Calculated properties

zirconium silicate in I4$_1$/amd, substitutional Ag impurity at the Si site | r2SCAN with HSE06 band edges (remark: less sure for a partly filled d or f shell; the host's gap may be too narrow) | (3-/2-) charge transition level above the VBM 4.13 eV | (3-/2-) charge transition level below the CBM 2.32 eV
monoclinic zirconium dioxide, substitutional Co impurity at the Zr site, charge -1, spin 2, about C1 symmetry, nucleus: Co with 5 O at 1.89 to 2.30 Å, part of the defect and with the most spin | PBEsol on HSE06 geometries (remark: not checked against measurements) | cobalt-59 electric quadrupole coupling constant eQV_zz/h 154 MHz
(110)-oriented silicon with hydrogen surface termination outside the reaction site, band of the bend of SiH bonded to three Si (4 modes per cell) at the reacting site after the step SiH3CH3(g) → SiH3* + CH3* (at two bonded surface atoms (bare Si and bare Si)), cell area 1.3 nm² | r2SCAN+rVV10 (remark: the product may have lower forms) | intensity-weighted ⟨ν̃_harm⟩ 628 cm⁻¹ | harmonic band position after H → D exchange 474 cm⁻¹
clean (10-10)-oriented GaN surface, surface Ga atom (bonded to 3 N, and to O of the adsorbate; level with the adsorbate-free surface's top heavy atom) beside intact adsorbed W(CO)6, coverage 1.01 × 10¹⁴ cm⁻² | HSE06 ΔSCF on r2SCAN+rVV10 geometries (remark: its lab check passed, but had no case like this; at best metastable, as a reacted form is lower) | Ga 2p3/2 BE shift from the substrate signal 0.49 eV
amorphous InGaZnO4 with 6.9 OH per nm², band of the torsion of CH3 bonded to C (mixed with the skeletal bend at N bonded to two C and Si; one mode per cell) at the reacting site before the step O-H* + O-SiH2(NEt2)* → (O)2SiH2* + HNEt2 (earlier: SiH2(NEt2)2 binds at O-H and loses NEt2 as HNEt2), 1.2 nm² cell | r2SCAN+rVV10 (remark: such values missed their lab check in r2SCAN+rVV10; one small patch, and a learned potential made the glass) | ω$_{harm}$ 344 cm⁻¹ | harmonic band position after H → D exchange 286 cm⁻¹
hydroxyl-terminated hexagonal La$_2$O$_3$(0001) with a surface OH density of 10.0 nm⁻², band of the O-H stretch of OH bonded to two La (one mode per cell) at the reacting site after the step O-H* + HfCl4 → O-HfCl3* + HCl, cell area 1.2 nm² | PBEsol (remark: not checked against measurements; one of several forms of this termination; the product may have lower forms; rough, from few k-points) | total in-plane IR intensity per cell (both components added) 1.9 km/mol
interstitial H near the interface of amorphous Al2O3 on SnO(001), within amorphous Al$_2$O$_3$, 0.4 Å off interface 1, attached to 1 O in charge state q = +1, to 1 Sn in charge state q = -1 | TASK (remark: one site in one model; shallow levels aren't counted; its depth differs with its charge) | lowest-energy charge state with the Fermi level at the SnO valence band edge 1 e | equilibrium charge state with E$_F$ at the conduction band edge of SnO -1 e
Ta(NMe2)5 adsorbed on hydroxylated wurtzite ZnO(10-10), with 3.0 terminal OH, 3.0 bridging OH and 3.0 H2O per nm², coverage 0.75 per nm², reacted: TaC10H31N5 (with H from the surface, on O) | r2SCAN+rVV10 (remark: not checked against measurements; other products may be lower) | reactive adsorption energy from the gas (negative if exothermic) -2.12 eV
a-GaZnO (Ga:Zn = 5:1), O atom (bonded to 2 Ga and 1 Zn; 2.02 Å from the defect) at interstitial H (charge -1; as a hydroxyl; nearest metals Ga at 2.4 Å, Ga at 2.5 Å, Ga at 2.5 Å, Ga at 2.7 Å and Ga at 2.9 Å) | r2SCAN (remark: not checked against measurements; a learned potential made the glass; metals trap two of the electrons; includes a lasting rearrangement of the glass; without the cell's charged background, about 0.2 eV higher per unit of positive charge; with the core hole its sign may differ) | initial-state O 1s core-level shift (CLS) from the mean O binding energy in the defect-free film 0.41 eV | initial-state O 1s core-level binding energy shift relative to the same atom in the defect-free structure 0.12 eV
a-GaZnO (Ga:Zn = 1:5), Zn atom (bonded to 4 O at 1.93 to 2.16 Å), quenched, defect-free, sample ID 3 | HSE06 on r2SCAN geometries (remark: such values missed their lab check; a learned potential made the glass) | ⁶⁷Zn C_Q 30.7 MHz
a-InGaO (In:Ga = 1:2), O atom (bonded to 1 In and 2 Ga; 2.93 Å from the defect) at an O vacancy holding two H (charge 0; as two H on metals; the missing O was bonded to 2 Ga; nearest metals Ga at 1.7 Å, Ga at 1.9 Å, Ga at 2.6 Å, In at 3.4 Å and In at 3.5 Å) | LAK on r2SCAN geometries (remark: such values missed their lab check; a learned potential made the glass; includes a lasting rearrangement of the glass) | ¹⁷O quadrupole coupling constant (C_Q) 4.88 MHz
pristine Cu(100), C atom (in C5H5Mg; bonded to H, 2 C and Mg; one of 5 alike) of reacted MgCp2 (split into C5H5Mg (on Cu) and C5H5 (on Cu)), coverage 0.99 × 10¹⁴ cm⁻² | r2SCAN on r2SCAN+rVV10 geometries (remark: other products may be lower; a charge-transfer final state, so the main line may lie higher) | final-state Bader charge of C, including the core-hole charge -1.31 e | core-hole-induced increase in the adsorbate's Bader electron count (overestimates CT) 0.56
ordered In$_{0.5}$Al$_{0.5}$P in P-4m2, substitutional Rh impurity at the In site | r2SCAN with HSE06 band edges (remark: a charge may not be stable) | maximum stable charge state, q$_{max}$ 2 e
amorphous In-Ga oxide (In:Ga = 1:5), Ga atom (bonded to 4 O; 2.68 Å from the defect) at interstitial H (charge -1; as H on metal; nearest metals Ga at 1.5 Å, Ga at 2.7 Å, Ga at 2.9 Å, In at 3.2 Å and Ga at 3.3 Å) | r2SCAN (remark: not checked against measurements; a learned potential made the glass; usually not the lowest form at this charge; includes a lasting rearrangement of the glass; without the cell's charged background, about 0.2 eV higher per unit of positive charge; with the core hole its sign may differ) | initial-state Ga 1s core-level shift (CLS) from the mean Ga binding energy in the defect-free film 0.27 eV | initial-state Ga 1s core-level binding energy shift relative to the same atom in the defect-free structure -0.43 eV
bilayer of PtSSe (Se-Pt-S from the bottom) on PtSSe (S-Pt-Se from the bottom) sliding from AbC AbC to AbC BcA stacking, registry given bottom first, anions in caps | optB86b-vdW (remark: not checked against measurements) | lattice constant (fixed at the monolayer value) 3.625 Å
purple plague in Fm-3m, He bound to the Al vacancy, V_Al-trapped He, 7 Al/6 Au coordination, V_Al formation counted, referenced to He(g) and pure Al | RPBE on rescaled r2SCAN geometries (remark: not checked against measurements; a site further from the vacancy may bind it more) | solution energy without ZPE correction 2.60 eV | heat of solution with the ZPE correction calculated in r2SCAN 2.68 eV
2H-WS2 (P63/mmc) with Sb on 2.08% of the S sites (7.7×10²⁰ cm⁻³), bulk layered crystal, periodic array of neutral dopants, at the undoped r2SCAN+rVV10 lattice, no spin-orbit coupling | TASK on r2SCAN+rVV10 geometries (remark: the same calculation in HSE06 missed its lab check) | Drude optical mass parallel to c for the rigid valence bands of the undoped host with the same number of holes 0.923 m0 | optical effective mass perpendicular to the c axis of the undoped host in the rigid-band approximation at the same hole concentration 0.698 m0
Al8SbAs7 in F-43m, H on Sb's site, an ordered alloy | r2SCAN with HSE06 band edges | ZPL (e⁻ capture at q = +2) 0.90 eV | lattice reorganization energy λ (e⁻ capture, initial q = +2) 0.49 eV | classical electron capture barrier for charge state +2 0.08 eV
gaseous ZnEtPh, name: ethyl(phenyl)zinc | binary-encounter-Bethe (BEB) theory on Hartree-Fock orbitals with an ωB97M-V threshold (remark: this method missed its lab check) | σ$_{max}$ (total electron-impact ionization) 21.1 Å²
ruthenium aluminide in Pm-3m, substitutional Ga impurity at the Ru site | PBEsol on r2SCAN geometries (remark: not checked against measurements) | solution energy of Ga relative to bulk Ga and bulk Ru 0.40 eV
SiH$_3$N(CH$_3$)$_2$* dissociation to N(CH$_3$)$_2$* and SiH$_3$* on the Si-terminated CoSi$_2$(111) surface at a precoverage of 5.4 Co nm⁻², surface cell area 1.12 nm² | harmonic transition-state theory on RPBE//rev-vdW-DF2 (remark: may be too fast, as any rise to the separated fragments isn't counted) | log10 of the reactive sticking coefficient at 300 °C -0.8
clean (101) face of TiO$_2$ in the anatase structure, F atom (bonded to C; one of 2 alike) of intact adsorbed CHF3, coverage 0.86 × 10¹⁴ cm⁻² | HSE06 ΔSCF on r2SCAN+rVV10 geometries (remark: not checked against measurements) | F 1s binding energy shift relative to F bonded to C in gas-phase CHF$_3$ -0.82 eV
gaseous RuH(OC6H5)(C6H6) | ωB97X-D3(BJ) | net dipole moment 4.49 D
amorphous In-Ga oxide (In:Ga = 3:1), O atom (bonded to 1 In and 2 Ga; 3.85 Å from the defect) at an O vacancy (charge 0; the missing O was bonded to 3 In and 1 Ga; nearest metals Ga at 1.6 Å, In at 2.0 Å, In at 2.3 Å, In at 2.7 Å and Ga at 3.4 Å) | r2SCAN (remark: not checked against measurements; a learned potential made the glass; it may ionize in a larger cell; with the core hole its sign may differ) | initial-state O 1s core-level shift (CLS) from the mean O binding energy in the defect-free film 0.49 eV | initial-state O 1s core-level binding energy shift relative to the same atom in the defect-free structure 0.06 eV